Simulation summary

Ca₂Ir₄ZnGa₃ [P4̄m2], neutral gallium vacancy (4-fold site), supercell size: 30 atoms, reference: pure elements | PET-OMat-S (machine-learned potential) | energy of formation: 2.56 eV
Ca2MnWN4 [Pmn21], neutral N vacancy (site 2 of 3), 32-atom cell, from the pure elements | r²SCAN+rVV10 (remark: doubtful: it includes the strain energy of another functional's geometry) | energy of formation: 3.35 eV
Ti₂Ta₅Nb [I4/mmm], neutral tantalum vacancy (next to 8 Ta), supercell size: 32 atoms, reference: pure elements | PBEsol | energy of formation: 2.66 eV
In₃Ga₅Se₈ [P3m1], neutral gallium vacancy (site 3 of 5), supercell size: 64 atoms, reference: pure elements | r²SCAN+D3(BJ) | energy of formation: 2.50 eV
InGaAl2N4 [I-42m], neutral Al vacancy, 32-atom cell, from the pure elements | PET-OMat-S (machine-learned potential) | energy of formation: 8.54 eV
Na2H4AlO4Cl [P4/nmm], neutral Al vacancy, 48-atom cell, from the pure elements | HSE06 (remark: doubtful: it includes the strain energy of another functional's geometry) | energy of formation: 9.00 eV
BiFeAl₂O₆ [R3], neutral oxygen vacancy (4-fold site), supercell size: 40 atoms, reference: pure elements | HSE06 (remark: not the ground state; doubtful: it includes the strain energy of another functional's geometry) | energy of formation: 3.44 eV
Sb₆Se₂Te₇ [Cm], neutral antimony vacancy (site 3 of 6), supercell size: 45 atoms, reference: pure elements | r²SCAN+D3(BJ) | energy of formation: 1.38 eV
K2HfPoO6 [Fm-3m], neutral K vacancy, 30-atom cell, from the pure elements | r2SCAN | energy of formation: 5.24 eV
Ru₈GeSi₇ [P4/mmm], neutral silicon vacancy (site 4 of 5), supercell size: 32 atoms, reference: pure elements | PBEsol | energy of formation: 1.90 eV
InAl₈ [I4/mmm], neutral aluminum vacancy (next to 11 Al and 1 In), in the aluminum-rich limit, using a cell of 27 atoms | r2SCAN (remark: doubtful) | energy of formation: 0.42 eV
InGaP2 [R-3m], neutral In vacancy, 32-atom cell, from the pure elements | AM05 (remark: doubtful: it includes the strain energy of another functional's geometry) | energy of formation: 2.09 eV
Mg₄Pt₅Al [P4/mmm], neutral antisite magnesium on the platinum sublattice (site 1 of 3), supercell size: 40 atoms, reference: pure elements | r²SCAN+D3(BJ) | energy of formation: 1.76 eV
HfIr₄Al₃ [P4/mmm], neutral hafnium vacancy, supercell size: 32 atoms, reference: pure elements | SevenNet-0 (machine-learned potential) | energy of formation: 2.69 eV
Ba₃Pt₇Sn₂ [C2/m], neutral barium vacancy (20-fold site), supercell size: 36 atoms, reference: pure elements | r2SCAN | energy of formation: 1.54 eV
Mn₂NiGe [P4/mmm], neutral antisite manganese on the germanium sublattice, supercell size: 32 atoms, reference: pure elements | PBEsol (remark: doubtful) | energy of formation: 0.56 eV
Al₂MnWO₈ [Cmmm], neutral antisite aluminum on the tungsten sublattice, supercell size: 48 atoms, reference: pure elements | PBEsol | energy of formation: 2.23 eV
Ca₂Rh₃Al [R3̄m], neutral aluminum vacancy, supercell size: 24 atoms, reference: pure elements | PBEsol | energy of formation: 3.24 eV
Mg₂Zn₅Te₇ [Imm2], neutral tellurium vacancy (site 4 of 4), supercell size: 28 atoms, reference: pure elements | HSE06 (remark: doubtful: it includes the strain energy of another functional's geometry) | energy of formation: 3.45 eV
BaIr [P6₃/mmc], neutral iridium vacancy (site 2 of 2), in the iridium-rich limit, using a cell of 32 atoms | r²SCAN+SOC (remark: doubtful: it includes the strain energy of another functional's geometry) | energy of formation: 1.58 eV
RhAu2Bi4 [C2/m], neutral Rh vacancy, 28-atom cell, from the pure elements | PET-OMat-S (machine-learned potential) | energy of formation: 0.37 eV
VNi₂Zn [P4/mmm], neutral nickel vacancy, supercell size: 32 atoms, reference: pure elements | HSE06 (remark: doubtful: it includes the strain energy of another functional's geometry) | energy of formation: 1.99 eV
MgCdZnSe₃ [Cm], neutral selenium vacancy (next to 2 Cd, 1 Mg and 1 Zn), supercell size: 36 atoms, reference: pure elements | LDA (remark: doubtful: it includes the strain energy of another functional's geometry) | energy of formation: 3.03 eV
FeRh₄ZnIn₂ [P4/mmm], neutral rhodium vacancy, supercell size: 32 atoms, reference: pure elements | SevenNet-l3i5 (machine-learned potential) | energy of formation: 0.96 eV
Ti₆Ni₇ [R3̄m], neutral nickel vacancy (6-fold site), in the titanium-rich limit, using a cell of 52 atoms | HSE06 (remark: doubtful: it includes the strain energy of another functional's geometry) | energy of formation: 1.71 eV
Y₅Ni₂Bi [Fmmm], neutral nickel self-interstitial, supercell size: 32 atoms, reference: pure elements | HSE06 (remark: doubtful: it includes the strain energy of another functional's geometry) | energy of formation: 0.22 eV
GaTaO4 [Pnc2], neutral Ta-on-Ga antisite, 24-atom cell, from the pure elements | GAM (remark: doubtful: it includes the strain energy of another functional's geometry) | energy of formation: 1.03 eV
MgCdSSe [Cm], neutral magnesium vacancy (next to 1 S and 3 Se), supercell size: 36 atoms, reference: pure elements | r2SCAN | energy of formation: 5.69 eV
MgZrRuRh [P4mm], neutral antisite zirconium on the rhodium sublattice, supercell size: 32 atoms, reference: pure elements | SevenNet-0 (machine-learned potential) | energy of formation: 2.33 eV
Mg2Cd3Te5 [Cm], neutral Te vacancy (site 2 of 5), 30-atom cell, from the pure elements | PET-MAD-S 1.6 (machine-learned potential) | energy of formation: 3.67 eV
Sr₂Zn₇Al [P4̄m2], neutral zinc vacancy (site 4 of 5), supercell size: 30 atoms, reference: pure elements | PET-OMAD-S (machine-learned potential) | energy of formation: 1.01 eV
Y6RuO12 [R-3], neutral O vacancy (next to 1 Ru), 38-atom cell, from the pure elements | r2SCAN | energy of formation: 1.03 eV